transition-state theory on ωB97M-V//r²SCAN+rVV10 run on amorphous InGaZnO4 with 6.9 OH per nm², reaction O-SiCl3* + H2O → O-SiCl2(OH)* + HCl (co-reactant's ligand exchange; following O-H* + SiCl4 → O-SiCl3* + HCl; the grafted Si is bonded to one O of the surface), 1.16 nm² cell (remark: r2SCAN+rVV10 missed its lab check on barriers; a lower path may exist; one patch of a glass that a learned potential made) finished: log10 of the rate constant of crossing the barrier in s⁻¹ (from the adsorbed state, 300 °C) = 0.9, log10 of the rate constant of crossing the barrier in s⁻¹ (from the adsorbed state, 400 °C) = 2.5
transition-state theory on RPBE//r²SCAN+rVV10 run on OH-terminated α-cristobalite SiO2(101) with 4.9 OH nm⁻² as single silanols, reaction Mg-O-H* + TiCl4 → Mg-O-TiCl3* + HCl (next cycle's ligand exchange; following O-H* + MgCp2 → O-Mg(C5H5)* + CpH and then O-Mg(C5H5)* + H2O → O-Mg(OH)* + CpH; the grafted Mg is bonded to two O and one OH of the surface), computational cell spanning 1.63 nm^2 (remark: r2SCAN+rVV10 missed its lab check on barriers; other bonds change too; the reference surface relaxed to a lower form; the starting fragment isn't quite the equation's) finished: log10 of the rate constant of crossing the barrier in s⁻¹ (from the adsorbed state, 100 °C) = 7.5, log10 of the rate constant of crossing the barrier in s⁻¹ (from the adsorbed state, 200 °C) = 8.6, log10 of the rate constant of crossing the barrier in s⁻¹ (from the adsorbed state, 300 °C) = 9.3, log10 of the rate constant of crossing the barrier in s⁻¹ (from the adsorbed state, 400 °C) = 9.8
transition-state theory on r²SCAN+rVV10 run on bare α-Al2O3(0001), reaction SiH4 → SiH3* + H* (dissociative adsorption), 1.37 nm² cell (remark: this method missed its lab check on barriers; other bonds change too) finished: log10 of the rate constant of crossing the barrier in s⁻¹ (from the adsorbed state, 300 °C) = 8.9, log10 of the rate constant of crossing the barrier in s⁻¹ (from the adsorbed state, 400 °C) = 9.3
transition-state theory on RPBE//r²SCAN+rVV10 run on otherwise bare Ge(001)-(2×1) strained −3.0% in plane, reaction SiH2* → SiH* + H* (decomposition of an adsorbed fragment; the group's H moves to a surface Ge atom that is bonded to its site) bridging neighbouring atoms of two dimers in one row (Ge and Ge), 2.41 nm² simulation cell (remark: r2SCAN+rVV10 missed its lab check on barriers; a state with two lone dangling bonds may have a lower, spin-polarized form) finished: log10 of the rate constant of crossing the barrier in s⁻¹ (300 °C) = 3.5, log10 of the rate constant of crossing the barrier in s⁻¹ (400 °C) = 4.9, log10 of the rate constant of crossing the barrier in s⁻¹ (500 °C) = 6.0
transition-state theory on HSE06-D3(BJ)//r²SCAN+rVV10 run on otherwise clean InAs(110), reaction CH3* + H* → CH4(g) (recombinative desorption) at two top atoms that face each other across a trough (In-CH3 and As-H), 1.57 nm² cell (remark: r2SCAN+rVV10 missed its lab check on barriers) finished: log10 of the rate constant of crossing the barrier in s⁻¹ (400 °C) = 5.0, log10 of the rate constant of crossing the barrier in s⁻¹ (550 °C) = 6.2, log10 of the rate constant of crossing the barrier in s⁻¹ (700 °C) = 7.1
transition-state theory on HSE06-D3(BJ)//r²SCAN+rVV10 with a ωB97M-V cluster correction run on Si(100)-(2×1) with one Si–OH and one Si–H on every dimer (same-side OH ordering along the row), reaction O-H* + O-GaMe2* → (O)2GaMe* + CH4 (later ligand exchange; following O-H* + GaMe3 → O-GaMe2* + CH4; the grafted Ga is bonded to one O and one OH of the surface), computational cell spanning 1.18 nm^2 (remark: r2SCAN+rVV10 missed its lab check on barriers) finished: log10 of the rate constant of crossing the barrier in s⁻¹ (100 °C) = -3.2, log10 of the rate constant of crossing the barrier in s⁻¹ (200 °C) = 0.1, log10 of the rate constant of crossing the barrier in s⁻¹ (300 °C) = 2.3, log10 of the rate constant of crossing the barrier in s⁻¹ (400 °C) = 3.8
transition-state theory on ωB97M-V//r²SCAN+rVV10 run on hydroxylated m-ZrO2(-111) surface bearing 2.3 terminal and 2.3 bridging OH plus 2.3 H2O per nm², reaction O-H* + Sn(NMe2)4 → O-Sn(NMe2)3* + HNMe2 (first ligand exchange), 1.33 nm² simulation cell (remark: r2SCAN+rVV10 missed its lab check on barriers; a barrierless path may exist; a lower path may exist; the products lie above the transition state) finished: log10 of the rate constant of crossing the barrier in s⁻¹ (from the adsorbed state, 100 °C) = 11.7, log10 of the rate constant of crossing the barrier in s⁻¹ (from the adsorbed state, 200 °C) = 11.9, log10 of the rate constant of crossing the barrier in s⁻¹ (from the adsorbed state, 300 °C) = 12.1, log10 of the rate constant of crossing the barrier in s⁻¹ (from the adsorbed state, 400 °C) = 12.2
transition-state theory on r²SCAN+rVV10 run on hydroxylated bixbyite Y2O3(111), with 3.1 bridging OH per nm², etch step *Y + *OH + HF(g) + H2O(g) → *Y-F + H2O(g) + H2O(g) (HF turning OH into H2O, with H2O as the proton's relay), 1.94 nm² cell (remark: not checked against measurements; a lower path may exist; the products lie above the transition state) finished: log10 of the rate constant of crossing the barrier in s⁻¹ (from the adsorbed state, 25 °C) = 7.0, log10 of the rate constant of crossing the barrier in s⁻¹ (from the adsorbed state, 250 °C) = 9.4, log10 of the rate constant of crossing the barrier in s⁻¹ (from the adsorbed state, 600 °C) = 10.7
transition-state theory on RPBE//r²SCAN+rVV10 run on amorphous Si2N2O with 1.7 × 10¹⁴ NH2/cm², 3.4 × 10¹⁴ OH/cm² and 3.4 × 10¹⁴ NH/cm², etch step (*NH)2(*O)Si(OH) + HF(g) + H2O(g) → (*NH)2(*O)SiF + H2O(g) + H2O(g) (HF replacing OH, with H2O as the proton's relay), site: Si, initial bonds: O 1.62 Å, O 1.66 Å, N 1.70 Å, N 1.73 Å, bond broken: 1.62 Å, cell area: 1.18 nm² (remark: r2SCAN+rVV10 missed its lab check on barriers; a higher saddle may lie on the way; its edge-sharing tetrahedra may be unusually reactive; one patch of a glass that a learned potential made; one site of one small amorphous model; the saddle may be that of another motion; the surface is metastable, as it has a lower form) finished: log10 of the rate constant of crossing the barrier in s⁻¹ (from the adsorbed state, 25 °C) = -12.9, log10 of the rate constant of crossing the barrier in s⁻¹ (from the adsorbed state, 250 °C) = -2.5, log10 of the rate constant of crossing the barrier in s⁻¹ (from the adsorbed state, 600 °C) = 3.0
transition-state theory on RPBE//r²SCAN+rVV10 run on a-Ta2O5 surface, OH coverage 4.7 nm⁻², reaction O-H* + O-TaCl4* → (O)2TaCl3* + HCl (later ligand exchange; following O-H* + TaCl5 → O-TaCl4* + HCl; the grafted Ta is bonded to one O of the surface; one surface proton has also moved), 1.27 nm² simulation cell (remark: r2SCAN+rVV10 missed its lab check on barriers; may be largely strain; one patch of a glass that a learned potential made) finished: log10 of the rate constant of crossing the barrier in s⁻¹ (100 °C) = 3.2, log10 of the rate constant of crossing the barrier in s⁻¹ (200 °C) = 5.1, log10 of the rate constant of crossing the barrier in s⁻¹ (300 °C) = 6.4, log10 of the rate constant of crossing the barrier in s⁻¹ (400 °C) = 7.2
transition-state theory on ωB97M-V//r²SCAN+rVV10 run on fluorinated wurtzite ZnO(10-10) with 11.9 F/nm², ligand transfer F* + ZrCl4 → Cl* + ZrFCl3, which hands Cl to a top Zn atom (originally bonded to 4 F and 1 O), in-plane supercell area: 1.34 nm2 (remark: r2SCAN+rVV10 missed its lab check on barriers; a higher saddle may lie on the way; other bonds change too; the products lie above the transition state; the surface is metastable, as it has a lower form) finished: log10 of the rate constant of crossing the barrier in s⁻¹ (from the adsorbed state, 150 °C) = 8.8, log10 of the rate constant of crossing the barrier in s⁻¹ (from the adsorbed state, 250 °C) = 9.7, log10 of the rate constant of crossing the barrier in s⁻¹ (from the adsorbed state, 350 °C) = 10.3
transition-state theory on ωB97M-V//r²SCAN+rVV10 run on amorphous HfF4 model, ligand transfer F* + TiCl4 → Cl* + TiFCl3, which hands Cl to a top Hf atom (originally bonded to 6 F), in-plane supercell area: 1.39 nm2 (remark: r2SCAN+rVV10 missed its lab check on barriers; a higher saddle may lie on the way; a lower path may exist; one site of one small amorphous model; the products lie above the transition state) finished: log10 of the rate constant of crossing the barrier in s⁻¹ (from the adsorbed state, 150 °C) = 10.9, log10 of the rate constant of crossing the barrier in s⁻¹ (from the adsorbed state, 250 °C) = 11.2, log10 of the rate constant of crossing the barrier in s⁻¹ (from the adsorbed state, 350 °C) = 11.3
transition-state theory on RPBE//r²SCAN+rVV10 run on otherwise adsorbate-free GaP(110), reaction CH3* + H* → CH4(g) (recombinative desorption) at two top atoms that face each other across a trough (Ga-CH3 and P-H), computational cell spanning 1.25 nm^2 (remark: r2SCAN+rVV10 missed its lab check on barriers) finished: log10 of the rate constant of crossing the barrier in s⁻¹ (400 °C) = 2.5, log10 of the rate constant of crossing the barrier in s⁻¹ (550 °C) = 4.2, log10 of the rate constant of crossing the barrier in s⁻¹ (700 °C) = 5.4
transition-state theory on r²SCAN+rVV10 run on otherwise clean Si0.5Ge0.5(001)-(2×1) coherently strained to Si (−2.0% strain), reaction BCl* → B* + Cl* (decomposition of an adsorbed fragment; the group's Cl moves to a surface Ge atom that is bonded to its site) bridging neighbouring atoms of two dimers in one row (Si and Si), 2.36 nm² simulation cell (remark: this method missed its lab check on barriers; a state with two lone dangling bonds may have a lower, spin-polarized form; one random arrangement of the alloy; the reference surface relaxed to a lower form) finished: log10 of the rate constant of crossing the barrier in s⁻¹ (400 °C) = 2.5, log10 of the rate constant of crossing the barrier in s⁻¹ (600 °C) = 4.8, log10 of the rate constant of crossing the barrier in s⁻¹ (800 °C) = 6.3, log10 of the rate constant of crossing the barrier in s⁻¹ (1000 °C) = 7.3
transition-state theory on HSE06-D3(BJ)//r²SCAN+rVV10 with a ωB97M-V cluster correction run on β-Si3N4(0001) surface with 6.0 NH2/nm² and 6.0 NH/nm², reaction N-SiMe(NMe2)2* + NH3 → N-SiMe(NH2)(NMe2)* + HNMe2 (co-reactant's ligand exchange; following N-H* + SiMe(NMe2)3 → N-SiMe(NMe2)2* + HNMe2; the grafted Si is bonded to one NH of the surface), computational cell spanning 1.50 nm^2 (remark: r2SCAN+rVV10 missed its lab check on barriers) finished: log10 of the rate constant of crossing the barrier in s⁻¹ (from the adsorbed state, 300 °C) = -4.3, log10 of the rate constant of crossing the barrier in s⁻¹ (from the adsorbed state, 400 °C) = -2.0
transition-state theory on r²SCAN+rVV10 run on clean (11-20) surface of InN, reaction Ga(CH3)3(g) → Ga(CH3)2* + CH3* (dissociative adsorption; Ga(CH3)2 goes to the N atom and CH3 to the In atom) at two bonded surface atoms (bare In and bare N), 1.40 nm² simulation cell (remark: this method missed its lab check on barriers; a barrierless path may exist) finished: log10 of the rate constant of crossing the barrier in s⁻¹ (from the adsorbed state, 400 °C) = 12.0, log10 of the rate constant of crossing the barrier in s⁻¹ (from the adsorbed state, 550 °C) = 12.2, log10 of the rate constant of crossing the barrier in s⁻¹ (from the adsorbed state, 700 °C) = 12.4
transition-state theory on ωB97M-V//r²SCAN+rVV10 run on ZnF2 (110), ligand transfer F* + Hacac → acac* + HF, which hands acac to a top Zn atom (originally bonded to 5 F), in-plane supercell area: 1.65 nm2 (remark: r2SCAN+rVV10 missed its lab check on barriers; a lower path may exist; the products lie above the transition state) finished: log10 of the rate constant of crossing the barrier in s⁻¹ (from the adsorbed state, 150 °C) = 1.9, log10 of the rate constant of crossing the barrier in s⁻¹ (from the adsorbed state, 250 °C) = 4.0, log10 of the rate constant of crossing the barrier in s⁻¹ (from the adsorbed state, 350 °C) = 5.5
transition-state theory on r²SCAN+rVV10 run on otherwise uncovered (10-10) GaN at a lateral lattice strain of −1.5%, reaction H* + H* → H2(g) (recombinative desorption) at two bonded surface atoms (Ga-H and N-H), 1.28 nm² simulation cell (remark: this method missed its lab check on barriers) finished: log10 of the rate constant of crossing the barrier in s⁻¹ (700 °C) = 1.0, log10 of the rate constant of crossing the barrier in s⁻¹ (900 °C) = 3.1, log10 of the rate constant of crossing the barrier in s⁻¹ (1100 °C) = 4.6
transition-state theory on RPBE//r²SCAN+rVV10 run on otherwise adsorbate-free AlSb(110) surface, reaction CH3* + H* → CH4(g) (recombinative desorption) at two bonded surface atoms (Al-CH3 and Sb-H), 1.61 nm² simulation cell (remark: r2SCAN+rVV10 missed its lab check on barriers) finished: log10 of the rate constant of crossing the barrier in s⁻¹ (400 °C) = 4.2, log10 of the rate constant of crossing the barrier in s⁻¹ (550 °C) = 5.7, log10 of the rate constant of crossing the barrier in s⁻¹ (700 °C) = 6.8
transition-state theory on r²SCAN+rVV10 run on bare TiN(100) surface, reaction SiH3* → SiH2* + H* (further dissociation; following SiH3(NiPr2) → SiH3* + NiPr2*; the grafted Si is bonded to no atom of the surface), 1.16 nm² simulation cell (remark: not checked against measurements) finished: log10 of the rate constant of crossing the barrier in s⁻¹ (100 °C) = 0.7, log10 of the rate constant of crossing the barrier in s⁻¹ (200 °C) = 3.2, log10 of the rate constant of crossing the barrier in s⁻¹ (300 °C) = 4.8, log10 of the rate constant of crossing the barrier in s⁻¹ (400 °C) = 5.9
transition-state theory on RPBE//r²SCAN+rVV10 run on otherwise adsorbate-free AlN(10-10), reaction SiH3* → SiH2* + H* (decomposition of an adsorbed fragment; the group's H moves to a surface Al atom that is three or more bonds from its site, and its Si atom bonds to a surface N atom that is two bonds from its site) at two bonded surface atoms (Al-H and N-SiH3), computational cell spanning 1.23 nm^2 (remark: r2SCAN+rVV10 missed its lab check on barriers) finished: log10 of the rate constant of crossing the barrier in s⁻¹ (1100 °C) = 8.7, log10 of the rate constant of crossing the barrier in s⁻¹ (1350 °C) = 9.4, log10 of the rate constant of crossing the barrier in s⁻¹ (1600 °C) = 9.8